DFT results

crystal  case  method  remark  energy change on moving the solute from its most stable site in bulk Mo to this site (negative if bound) [eV]
interstitial O at the asymmetric 48.9° grain boundary (1 -4 0)/(-10 -2 7) (Σ51) in bcc Mo  site ranked 63 of 121 from the most stable by a learned potential, 0.81 solute atoms per nm²  r2SCAN  not checked against measurements  -1.68